Calculated properties

| Compound | Space group | System | Theory | Result |
|---|---|---|---|---|
| Al1 Co2 Si2 | P-3m1, No. 164 | -1% (0001) biaxial strain | revTPSS | density of states within about 0.2 eV of the Fermi level 0.281 states/eV per atom |
| Co4 Ir3 | Immm, No. 71 | at p = 9 GPa | PBEsol+SOC | density of states within about 0.2 eV of the Fermi level 1.280 states/eV per atom; largest spin moment on one atom 0.959 μB; largest orbital moment on one atom, in size 0.061 μB |
| Ga1 P1 W1 | C2, No. 5 | +1.5% (001) biaxial strain | r2SCAN meta-GGA | density of states within about 0.2 eV of the Fermi level 0.281 states/eV per atom; energy relative to the unstrained cell 5.174 meV/atom; mean in-plane stress, positive in tension 3.892 GPa |
| Lu2 Pt5 Si2 | P4/mmm, No. 123 | - | rev-vdW-DF2 | density of states within about 0.2 eV of the Fermi level 0.339 states/eV per atom |
| C1 N3 Ti2 V2 | Cmmm, No. 65 | - | DFT-LDA | density of states within about 0.2 eV of the Fermi level 0.518 states/eV per atom |
| Y2Ni3ZnGe4 | P-4m2 | at 4 GPa | DFT-LDA | density of states within about 0.2 eV of the Fermi level 0.362 states/eV per atom |
| Ba1 P2 Ti1 | R-3m, No. 166 | - | DFT (PBEsol) | density of states within about 0.2 eV of the Fermi level 0.283 states/eV per atom; mean Fermi velocity 5.026 10⁵ m/s; shear modulus (Hill average) 40.16 GPa; Young's modulus (Hill average) 102.5 GPa; elastic constant C11 118.3 GPa; elastic constant C12 37.54 GPa |
| Al1 Mo5 | Cmmm, No. 65 | +1.5% (010) biaxial strain | vdW-DF-cx | density of states within about 0.2 eV of the Fermi level 0.831 states/eV per atom |